DFT results

HSE06 with spin-orbit coupling where it matters, averaged at 300 K, over all directions predicts that GaAgSi$_{3}$H$_{2}$Br$_{2}$Cl (P$\bar{1}$) has an average hole effective mass (HSE06) of 0.47 mₑ.
HSE06 with spin-orbit coupling where it matters, averaged at 300 K, over all directions predicts that Cd$_{3}$TeSe$_{2}$ (Fdd2) has an average hole effective mass (HSE06) of 0.66 mₑ.
HSE06 with spin-orbit coupling where it matters, averaged at 300 K, over all directions gives Be$_{3}$CdTe$_{4}$ (I$\bar{4}$2m) an average hole effective mass (HSE06) of 0.41 mₑ.
HSE06 with spin-orbit coupling where it matters, averaged at 300 K, over all directions gives AlIn$_{2}$P$_{3}$ (Cc) an average hole effective mass (HSE06) of 0.62 mₑ.
HSE06 with spin-orbit coupling where it matters, averaged at 300 K, over all directions predicts that BeZnMg$_{2}$Te$_{4}$ (I$\bar{4}$) has an average hole effective mass (HSE06) of 0.64 mₑ.
HSE06 with spin-orbit coupling where it matters, averaged at 300 K, over all directions predicts that BeSrPF (P4/nmm) has an average hole effective mass (HSE06) of 0.62 mₑ.
HSE06 with spin-orbit coupling where it matters, averaged at 300 K, over all directions gives Be$_{3}$TeSe$_{2}$ (Imm2) an average hole effective mass (HSE06) of 0.38 mₑ.
HSE06 with spin-orbit coupling where it matters, averaged at 300 K, over all directions gives ordered Cd$_{0.25}$Zn$_{0.75}$BeSe$_{2}$ (P$\bar{4}$2m) (carriers: holes) an average hole effective mass (HSE06) of 0.52 mₑ.
HSE06 with spin-orbit coupling where it matters, averaged at 300 K, over all directions gives PbBaS$_{2}$ (R$\bar{3}$m) an average hole effective mass (HSE06) of 0.59 mₑ.
HSE06 with spin-orbit coupling where it matters, averaged at 300 K, over all directions gives InMgPSe (Pmn2$_{1}$) an average hole effective mass (HSE06) of 0.43 mₑ.
HSE06 with spin-orbit coupling where it matters, averaged at 300 K, over all directions predicts that Al$_{3}$AsTe$_{3}$ (C222$_{1}$) (carriers: holes) has an average hole effective mass (HSE06) of 0.58 mₑ.
HSE06 with spin-orbit coupling where it matters, averaged at 300 K, over all directions gives AlBeMgAgSe$_{4}$ (I$\bar{4}$) an average hole effective mass (HSE06) of 1.18 mₑ.
HSE06 with spin-orbit coupling where it matters, averaged at 300 K, over all directions predicts that Pb$_{4}$Ca$_{2}$SrS$_{7}$ (C2/m) (carriers: holes) has an average hole effective mass (HSE06) of 0.45 mₑ.
HSE06 with spin-orbit coupling where it matters, averaged at 300 K, over all directions predicts that TlGeF$_{3}$ (R3m) has an average hole effective mass (HSE06) of 2.01 mₑ.
HSE06 with spin-orbit coupling where it matters, averaged at 300 K gives BeCdSe$_{2}$ (I$\bar{4}$2d) an average hole effective mass (HSE06) of 0.67 mₑ.
HSE06 with spin-orbit coupling where it matters, averaged at 300 K, over all directions gives ScAuO$_{2}$ (R$\bar{3}$m) an average hole effective mass (HSE06) of 0.46 mₑ.
HSE06 with spin-orbit coupling where it matters, averaged at 300 K, over all directions predicts that AgGe(NH3)I3 (Cc) (carriers: holes) has an average hole effective mass (HSE06) of 0.50 mₑ.
HSE06 with spin-orbit coupling where it matters, averaged at 300 K, over all directions predicts that GaAgSi$_{3}$H$_{2}$Cl$_{3}$ (C2/m) has an average hole effective mass (HSE06) of 0.55 mₑ.
HSE06 with spin-orbit coupling where it matters, averaged at 300 K, over all directions gives ordered BeTe$_{0.5}$Se$_{0.5}$ (Pna2$_{1}$) (carriers: holes) an average hole effective mass (HSE06) of 0.51 mₑ.
HSE06 with spin-orbit coupling where it matters, averaged at 300 K, over all directions predicts that ordered In$_{0.5}$Al$_{0.5}$P (P$\bar{4}$m2) has an average hole effective mass (HSE06) of 0.51 mₑ.
HSE06 with spin-orbit coupling where it matters, averaged at 300 K, over all directions predicts that ordered Mg$_{0.5}$Zn$_{0.5}$BeSe$_{2}$ (Pc) (carriers: holes) has an average hole effective mass (HSE06) of 0.83 mₑ.
HSE06 with spin-orbit coupling where it matters, averaged at 300 K gives AlGeSe (R$\bar{3}$m) (carriers: holes) an average hole effective mass (HSE06) of 0.27 mₑ.
HSE06 with spin-orbit coupling where it matters, averaged at 300 K, over all directions predicts that AgZnBeAlTe4 (P222) has an average hole effective mass (HSE06) of 0.41 mₑ.
HSE06 with spin-orbit coupling where it matters, averaged at 300 K, over all directions gives ordered In$_{0.25}$Al$_{0.75}$P (P$\bar{4}$3m) an average hole effective mass (HSE06) of 0.74 mₑ.